{"compound": "dissociation of RuF₃(OH) into RuF₂(OH) and F in the gas phase", "method": "CCSD(T)//ωB97X-D3(BJ)", "remark": "not checked against measurements; a ground state's spin is unsure", "BDE(0 K) [eV]": 3.50}
{"compound": "Si at the Σ7 (321)/[1̄11] symmetric tilt GB in bcc Mo", "system": "on a Mo site at a distance of 2.9 Å from the grain boundary plane, 1 solute atom per 0.93 nm² of boundary", "method": "r2SCAN", "remark": "this method missed its lab check", "E_seg relative to a substitutional site in bulk Mo (negative if bound) [eV]": -0.19}
{"compound": "coherent epitaxial Fe layer on clean TiC(100)", "method": "rev-vdW-DF2", "remark": "the same calculation in r2SCAN+rVV10 missed its lab check on wetting", "differential formation energy per atom of monolayer 1, unstrained bulk metal reference (wetting if negative) [eV]": 1.10, "energy cost per atom of growing monolayer 2 from strain-free bulk metal [eV]": -0.51, "energy cost per atom of growing monolayer 3 from strain-free bulk metal [eV]": 0.24, "Δγ for the first monolayer, bulk-metal reference [J m-2]": 1.89, "energy released per atom on forming the first monolayer from free gas-phase atoms (positive if exothermic) [eV]": 3.93}
{"compound": "short-circuited LaNiO₃/BaTiO₃/LaNiO₃ (001) capacitor with a tetragonal P4mm film and LaO-terminated electrodes", "system": "17 cation planes thick, ending in TiO2, cubic perovskite LaNiO3 strained to fit the film, abrupt single-domain model, planes counted from the interface that the polarization points away from", "method": "r²SCAN+rVV10", "remark": "not checked against measurements", "out-of-plane polar shift between the cation and anion sublattices at cation layer 13 [angstrom]": 0.07, "out-of-plane polar shift between the cation and anion sublattices at cation layer 14 [angstrom]": 0.05, "out-of-plane polar shift between the cation and anion sublattices at cation layer 15 [angstrom]": 0.06, "out-of-plane polar shift between the cation and anion sublattices at cation layer 16 [angstrom]": 0.05, "out-of-plane polar shift between the cation and anion sublattices at cation layer 17 [angstrom]": 0.00}
{"compound": "cubic Rh", "space_group": "#225", "system": "palladium replacing rhodium at the intrinsic stacking fault on the (111) plane", "method": "PBEsol on r²SCAN geometries", "remark": "not checked against measurements", "E_seg at the site nearest the fault plane, negative for binding [eV]": -0.025}
{"compound": "2H-MoS2", "space_group": "P63/mmc", "system": "Ti on Mo's site, 2H polytype, at the measured lattice, charge -2, atom: S with 1 Ti at 2.40 Å and 2 Mo at 2.41 Å, 2.4 Å from the defect", "method": "PBEsol ΔSCF on r²SCAN geometries", "remark": "such values missed their lab check, which had only other elements", "S 2p core-level shift (CLS) referenced to the ideal bulk crystal [eV]": -1.27}
{"compound": "NH₂/NH-terminated β-Si₃N₄(0001) (6.0 NH₂ nm⁻², 6.0 NH nm⁻²)", "system": "band of the bend of CH bonded to two C and Hf (the 4th highest in wavenumber of 5 such; 2 modes per cell) at the reacting site after the step N-H* + HfCp(NMe2)3 → N-Hf(C5H5)(NMe2)2* + HNMe2, in-plane cell area of 1.5 nm²", "method": "PBEsol", "remark": "not checked against measurements; the product may have lower forms", "IR intensity per cell from the dynamic dipole normal to the surface [km/mol]": 6.0}
{"compound": "gaseous MoF5", "system": "10 Pa in 100 Pa of N2", "method": "unimolecular rate theory on PBE0-D3(BJ)", "remark": "the same calculation in ωB97M-V missed its lab check on main-group rates; faster routes may be missing", "log k upper limit (base 10, k in s⁻¹) for total one-step unimolecular decomposition at 100 °C": -37.6, "log k upper limit (base 10, k in s⁻¹) for total one-step unimolecular decomposition at 200 °C": -25.1, "log k upper limit (base 10, k in s⁻¹) for total one-step unimolecular decomposition at 300 °C": -17.8, "log k upper limit (base 10, k in s⁻¹) for total one-step unimolecular decomposition at 400 °C": -12.7}
{"compound": "the reaction SiI2N(C(CH3)(NCH3))(CH3)* → Me-amd* + SiI2* on Ni/Si-terminated NiSi(111)", "system": "Me-amd: N,N'-dimethylacetamidinate", "method": "optB88-vdW//rev-vdW-DF2", "remark": "not checked against measurements; the surface itself rearranges; a bond is so stretched that an adsorbate may be little more than its pieces", "ΔE_rxn (species adsorbed separately) [eV]": -0.30}
{"compound": "the aqueous cleavage of the Si-O bond of Si(OH)2-O in the ring Si(OH)2O(Si(OH)2O) (a cluster model of strained SiO2) by water (helped by H3PO4)", "system": "3 further explicit waters, etchant at 1 mol/L, associative path", "method": "B3LYP-D4/C-PCM", "remark": "this method missed its lab check", "free energy difference at 25 °C between the two points that fix the ωB97M-V barrier (upper minus lower) [kJ/mol]": 9.9}
{"compound": "a-InGaZnO₄", "system": "O atom (bonded to 1 In, 1 Ga and 1 Zn; 3.40 Å from the defect) at an O vacancy holding one H (charge +1; as H on metal; the missing O was bonded to 1 In, 2 Ga and 1 Zn; nearest metals Zn at 2.0 Å, Ga at 2.2 Å, In at 2.3 Å, Zn at 3.3 Å and Ga at 3.4 Å)", "method": "r2SCAN", "remark": "not checked against measurements; a learned potential made the glass; includes a lasting rearrangement of the glass; without the cell's charged background, about 0.2 eV higher per unit of positive charge; with the core hole its sign may differ", "O 1s binding energy shift in the initial-state approximation, relative to the O mean in the pristine film [eV]": -0.13, "O 1s binding energy shift in the initial-state approximation, relative to the same atom without the defect [eV]": 0.07}
{"compound": "tetragonal strontium iridium germanide SrIrGe₃", "space_group": "#107", "system": "r²SCAN geometry", "method": "PBEsol", "⟨vF⟩ [×10⁵ m/s]": 6.48}